{"formula": "rock-salt TiN", "sg": "Fm-3m", "case": "(001) surface, 16.8 Å film", "xc": "PBE", "D(E) averaged from about 0.2 eV below to about 0.2 eV above E_F [states/eV per atom]": 0.416}